MgTe with 10% ZnTe, doped with 10^15.6 cm⁻³ N, grown at 600 °C with anion share 0.7 and 10^0 bar of hydrogen, annealed at 600 °C / our DFT code (r²SCAN) (remark: an upper limit) / log₁₀ of the charge carried by compensating defects in e per cm³ 12
SnSe, doped with 10^18.44 cm⁻³ Tl, grown at 250 °C with anion share 1 / VASP (PBEsol with hybrid band edges) (remark: an upper limit) / log₁₀ of the charge carried by compensating defects in e per cm³ 12
GaAs with 40% AlAs, doped with 10^19 cm⁻³ Zn, grown at 650 °C with anion share 0.3 / VASP (PBEsol) (remark: an upper limit) / log₁₀ of the charge carried by compensating defects in e per cm³ 12
WS2, doped with 10^20.3 cm⁻³ Nb, grown at 700 °C with anion share 0.7 / our DFT code (r²SCAN) (remark: an upper limit) / log₁₀ of the charge carried by compensating defects in e per cm³ 12
as-grown Si:In (In concentration 10^17.15 cm⁻³, growth at 1050 °C) / HSE (25% exact exchange in Si, 33% in Ge) defect energies with mass action (remark: an upper limit) / log₁₀ of the charge carried by compensating defects in e per cm³ 12
10^19.6 cm⁻³ Mg-doped CuGaO2 from growth at 600 °C, Cu share 1 and anion share 0.6 / our DFT code (r²SCAN) (remark: an upper limit) / log₁₀ of the charge carried by compensating defects in e per cm³ 12
annealed B-doped Si (B content 10^19.1 cm⁻³, growth temperature 700 °C, hydrogen pressure during growth 10^−2.5 bar, annealing temperature 400 °C) / VASP (PBEsol with hybrid band edges) (remark: an upper limit) / log₁₀ of the charge carried by compensating defects in e per cm³ 12
SnS with 10^18.6 sodium dopant atoms per cubic centimetre, synthesized at 290 °C with the anion share set to 1 / HSE (33% exact exchange) defect energies in mass action (remark: an upper limit) / log₁₀ of the charge carried by compensating defects in e per cm³ 12